Computed values

HSE06 run on MgCN2 (R-3m), +2% uniaxial strain along [0001] finished: calculated bandgap = 4.8 eV
PBEsol run on Ca3YAl8 (P3m1, #156) (remark: without LO-TO splitting) finished: highest optical phonon frequency at Γ = 347 cm^-1
PBEsol run on Rb4ZnSb2 (R-3m) (remark: doubtful) finished: ε(0) = 8
PET-MAD-S 1.6 (machine-learned potential) run on RaGaO6I (P312) (remark: without LO-TO splitting) finished: highest optical phonon frequency at Γ = 660 cm^-1
DSH run on BeZnTe2 (P-4m2, #115) finished: calculated bandgap = 2.8 eV
PBEsol run on BaAg3Si (I4mm, #107) finished: B0 = 68 GPa
rSCAN run on CdAlSbTe (Cm, #8) finished: calculated bandgap = 1.4 eV
r²SCANh run on YSc2GaN4 (Cmmm, #65), biaxially strained by -2.4% in the (001) plane, cell otherwise fixed finished: calculated bandgap = 1.4 eV